Simulation summary

When HfTe6TiV (#156) is calculated with PBEsol+SOC, the density of states within about 0.2 eV of the Fermi energy is 0.586 states/eV per atom, the maximum site-projected spin moment is 1.423 μ_B and the largest orbital moment magnitude on any atom is 0.032 μ_B.